r2SCAN gives triclinic Co2Ni2Pt7 [P-1, triclinic] a spontaneous magnetization of 0.65 T and a P(EF) of -49 %.

r2SCAN predicts that Mg2Ru2Ga [P4/mbm] has a spontaneous magnetization of 0.21 T and a P(EF) of -30 %.